Simulation summary

We ran r2SCAN+rVV10 on a-As29Ge10In9Se52 (remark: a learned potential made the glass) and found that its density ρ is 4.682 g cm⁻³, its Young's modulus is 21.752 GPa, its average atomic coordination is 2.833, its mean bond length ⟨d⟩ is 2.499 angstrom and its energy of formation ΔEf is -0.169 eV atom⁻¹.